First-principles data

Calculations on Va_S (q = 0) (next to 2 Mo and 1 V) in a sheet of MoVS4 (36-atom cell, from the pure elements) with DFT (LDA) (remark: doubtful: it includes the strain energy of another functional's geometry) yield an E_form of 2.71 eV.
With rev-vdW-DF2, we obtain for a neutral Zr vacancy (site 2 of 3) in Hf5Zr3C8 (P3m1) (48-atom cell, from the pure elements) (remark: doubtful: it includes the strain energy of another functional's geometry) an E_form of 8.31 eV.